AuLi3 (Pm-3m, no. 221) by revPBE -> compression modulus 36 GPa